[r2SCAN+rVV10] C₈H₂₀Cl₄O₆Tc (Fdd2): local magnetic moment on Tc = 1.76 Bohr magnetons
[r2SCAN+U] LaZn₃Ti₄O₁₂ (Im3̄): local magnetic moment on Ti = 0.20 Bohr magnetons
[r2SCAN+rVV10] C₅H₅CoN₇O₂ (P2₁/c): local magnetic moment on Co = 2.53 Bohr magnetons
[DFT-r2SCAN] CaRh₂Cu₄ (I4/mmm): local magnetic moment on Rh = 0.54 Bohr magnetons
[DFT-r2SCAN] La2Sc2Mg15 (R-3m): local magnetic moment on Sc = 0.40 Bohr magnetons
[DFT-r2SCAN] CoRh₅ (P3̄m1): local magnetic moment on Co = 2.19 Bohr magnetons
[DFT-r2SCAN] Sc₅Co₂Pt (I4/mcm): local magnetic moment on Co = -0.66 Bohr magnetons
[DFT-r2SCAN] Ce₂CmO₆ (P3̄m1): Cm magnetic moment = 5.87 Bohr magnetons